formula; space group; case; theory; remark; result; measured
CaZr2Ir2; I4/mmm; -; the bands' velocities (r2SCAN, with PBEsol's spin-orbit correction); -; intraband plasma energy at the r2SCAN level 3.37 eV; -
BaMg2Pb2; P4/nmm; spin-orbit: if heavy; the Boltzmann equation for a metal (on r2SCAN's electron-phonon coupling, with PBEsol's spin-orbit correction); -; "r2SCAN electron-phonon resistivity at 300 K, SOC-corrected where applicable 41.09 micro-ohm cm; lowest principal value of ρ_e-ph at 300 K from r2SCAN with any correction for spin-orbit interaction 27.96 micro-ohm cm; maximum-to-minimum directional resistivity ratio from r2SCAN with any spin-orbit coupling correction 24.03; conduction-electron mean free path at 300 K calculated with r2SCAN plus any correction for spin-orbit interaction 8.8 nm; τ_Drude (300 K, r2SCAN, SOC-corrected where applicable) 10.1 fs; ρ(300 K) for 8 nm × 8 nm wire (r2SCAN, SOC-corrected where applicable) 62.1 micro-ohm cm"; -
Fe7Ti5O18; P1; element: Fe; PBEsol+U+V (U and V by linear response); -; largest magnetic moment on any atom calculated with PBEsol+U+V 3.90 μ_B; -
CuBe2GaS4; I-42m; temperature: 300, mass of: S, mass: 79.0; Boltzmann equation in r2SCAN, with S's mass set to 79; -; "coherence fraction κ_C/(κ_P + κ_C) at 300 K from r2SCAN BTE calculations with one element's mass modified 0.62 %; four-phonon scattering fraction for heat-carrying modes at 300 K from the Boltzmann transport equation with r2SCAN and an altered atomic mass for one element 7.7 %; mean free path above which phonons carry half of the heat at 300 K (Boltzmann transport equation, r²SCAN, altered mass for one element) 202.2 nm; r2SCAN phonon thermal conductivity in the a direction at 300 K from Boltzmann transport theory with one element's mass artificially altered 21.76 W/m·K; κ_l,b (300 K, BTE, r2SCAN, mass substitution on one element) 21.76 W/m·K; c-axis lattice thermal conductivity at 300 K from the Boltzmann transport equation in r2SCAN with the atomic mass of one element altered 19.25 W/m·K"; -
LaNbSi; P4/nmm; -; phonons alone in r2SCAN, at 300 K; -; "conduction-electron mean free path at 300 K calculated with r2SCAN plus any correction for spin-orbit interaction 5.0 nm; r2SCAN electron-phonon resistivity at 300 K, SOC-corrected where applicable 53.70 micro-ohm cm"; -
delafossite AgFeO2; R-3m; (01-12) slab; r2SCAN+U; -; ionisation energy 5.37 eV; -
Ca4Ni2RuC5; C2; spin-orbit: if heavy; phonons alone in r2SCAN, at 300 K; -; "r2SCAN electron-phonon resistivity at 300 K, SOC-corrected where applicable 83.80 micro-ohm cm; conduction-electron mean free path at 300 K calculated with r2SCAN plus any correction for spin-orbit interaction 5.1 nm"; -
Sc3Te2Se2; C2/m; spin-orbit: if heavy; the bands' velocities (r2SCAN, with PBEsol's spin-orbit correction); -; r2SCAN plasma energy including any spin-orbit correction 1.96 eV; -
Ni(BF4)F; C2/c; temperature: 300; Boltzmann equation in PET-OMat, on a structure that the potential relaxed and DFT didn't; -; mode-averaged relative phonon linewidth ⟨Γ/ω⟩ (MLFF + BTE, 300 K) 16.47 %; -
Pd4Al; P213; -; DFT (r2SCAN); -; ΔE_f -0.52 eV/atom; -
Sc3Ni4Ge4; Immm; -; r2SCAN, for the best-conducting or the mean polarisation; above a zero of ε1 at 0.74 eV that is too damped to count; energy ħω_pl of the lowest plasma resonance (highest-conductivity or mean polarisation) 17.06 eV; -
Mg2ZnS3; Cmc21; temperature: 300, mass of: Zn, mass: 24.3; Boltzmann equation in r2SCAN+rVV10, with Zn's mass set to 24.3; -; "coherence fraction κ_C/(κ_P + κ_C) at 300 K from r2SCAN BTE calculations with one element's mass modified 1.00 %; four-phonon scattering fraction for heat-carrying modes at 300 K from the Boltzmann transport equation with r2SCAN and an altered atomic mass for one element 14.0 %; mean free path above which phonons carry half of the heat at 300 K (Boltzmann transport equation, r²SCAN, altered mass for one element) 84.8 nm; r2SCAN phonon thermal conductivity in the a direction at 300 K from Boltzmann transport theory with one element's mass artificially altered 25.58 W/m·K; κ_l,b (300 K, BTE, r2SCAN, mass substitution on one element) 28.25 W/m·K; c-axis lattice thermal conductivity at 300 K from the Boltzmann transport equation in r2SCAN with the atomic mass of one element altered 28.14 W/m·K"; -
Ca2Au3Ga2; Cmcm; (010) surface; DFT (PBEsol); -; surface energy per unit area 0.94 J m⁻²; -
Zn2SiO4 phase III; -; -; hybrid DFT (HSE06); -; "theoretical lowest direct bandgap 4.66 eV; mass density 4.20 g/cm^3; decomposition energy ΔE_d (compound minus competing phases) 13 meV atom⁻¹"; Zn2SiO4 (willemite, R-3): band gap 5.4 eV, density 3.9 g/cm³
BaPd2S4; P21/m; -; r2SCAN+rVV10; -; V/N 22.0 A^3/atom; -
Ni3Ga7; Im-3m; -; hybrid DFT (HSE06); -; theoretical energy band gap 0.00 eV; -